First-principles data

When Zr_Y in CaFe2O4-type Y₂SrO₄ (site 4c at 0.08 0.25 0.89) is calculated with r2SCAN with HSE06 band edges (remark: further charges may be stable), the number of unpaired electrons in the +1 charge state is 0.00 and the number of unpaired electrons in the 0 charge state is 1.
We ran r2SCAN+rVV10 on Zn2(TeO3)Br2 (Pccn) and found that its layer height h from lowest to highest nucleus is 6.49 Å, its interlayer d-spacing of the bulk is 7.99 Å and its min. interlayer contact length is 3.32 Å.
We ran HSE06 hybrid DFT on a (001)-oriented CH₃NH₃AsO₂·H₂O surface (P2₁, monoclinic) (terminated by H over O, from the bulk band edges) and found that its electron affinity χ is 0.9 eV.
We ran r2SCAN with HSE06 band edges on interstitial H in Ga3AlN4 (Cm) (in the growth that favours it most) and found that its defect formation energy at the valence band maximum (q = +1) is 0.17 eV, its defect formation energy at the valence band maximum (q = 0) is 3.61 eV and its defect formation energy at the valence band maximum (q = -1) is 5.72 eV.
We ran r2SCAN+rVV10 with HSE06 band edges on Nb_W in MoWTe₂Se₂ (P-6m2, hexagonal) and found that its (0/-1) charge transition level above the VBM is 0.07 eV and its (0/-1) charge transition level below the CBM is 0.98 eV.
We ran r2SCAN with HSE06 band edges on Pm on Ca's site in Ca2SiS4 (Pnma) (site 4c at 0.23 0.25 0.48) (remark: further charges may be stable) and found that its ZPL energy for hole capture by the 0 charge state is 3.37 eV, its lattice reorganization energy λ (h⁺ capture, initial q = 0) is 0.33 eV, its mean phonon energy of the q → q + 1 hole-capture transition with q = 0 is 40 meV, its lower-bound Huang-Rhys factor for capture of a hole by the defect with charge 0 is 8.1, its classical barrier height Eb for nonradiative h⁺ capture at q = 0 is 7.08 eV and its luminescence band maximum for radiative capture of a hole by the defect with charge 0 is 3.04 eV.
We ran r2SCAN+rVV10 with HSE06 band edges on F on S's site in Ba3ThSe5S2 (Imm2) and found that its 300 K emission peak width (FWHM) for capture of a CBM electron by the 0 charge state is 0.46 eV.
When the (S_O–Mg_Si) defect complex in α-quartz SiO₂ (P3₂21, trigonal) is calculated with HSE06 hybrid DFT (remark: the host may rearrange around Mg_Si(0)), the association energy (isolated defects minus complex) for Mg_Si⁰ + S_O⁰ ⇌ (Mg_Si-S_O)⁰ is 4.00 eV.
We ran r2SCAN on a learned potential's paths on migration of the yttrium vacancy in thortveitite-type Y₂Si₂O₇ (ion charge: 3, path: the easiest) and found that its migration energy ΔEm is 1.41 eV.
We ran r2SCAN meta-GGA on a (110)-oriented Al₂BeSiN₄ surface (I-42m, tetragonal) (terminated by BeSiN₂ over Al₂N₂ and, on the other side, terminated by Al₂N₂ over BeSiN₂) and found that its average surface formation energy is 2.55 J/m², its ESS − EV (filled surface states) is 0.65 eV, its energy of the lowest unoccupied surface state below the CBM is 0.24 eV and its tensile surface stress averaged over both faces and all in-plane directions is -0.6 N/m.
We ran r2SCAN+rVV10 on a (0001)-oriented Ca₂SrP₂ surface (P-3m1, trigonal) (terminated by Ca over P, from the bulk band edges) and found that its electron affinity χ is 1.1 eV.
When neutral Va_C in MAX-phase GaV₂C (C-rich) is calculated with r2SCAN meta-GGA, the defect formation energy (no ionic relaxation) is 2.53 eV and the change in net magnetic moment is 0.0 μB.
We ran r2SCAN+rVV10 on a (111)-oriented HfSr₂S₄ surface (Pbam, orthorhombic) (terminated by 2 S over Sr) and found that its mean of the two principal surface stresses (tension positive) is -0.2 N/m.
When a (111)-oriented InPd surface (Pm-3m, cubic) (terminated by Pd over In and, on the other side, terminated by In over Pd) is calculated with r2SCAN meta-GGA, the average surface formation energy is 1.07 J/m² and the tensile surface stress averaged over both faces and all in-plane directions is 2.1 N/m.
When a hole trapped by its own lattice distortion in In₂Sc₄O₉ (P-3c1, trigonal) is calculated with r2SCAN meta-GGA, the energy gain upon self-trapping is 0.41 eV, the level position above the VBM is 1.37 eV, the distortion energy E_dist is 0.96 eV and the hopping barrier is 0.11 eV.
When O_Si in orthorhombic inverse perovskite Ca₃SiO (Pnma, orthorhombic) is calculated with DD-RSH-CAM (remark: further charges may be stable), the (+1/0) charge transition level above the VBM is 0.28 eV and the (+1/0) charge transition level below the CBM is 0.25 eV.